With r²SCAN, we obtain for BaSr5Ag6 [Cmmm] a bulk resistivity times mean free path along the axis where the product is largest of 14.5 ×10⁻¹⁶ Ω m².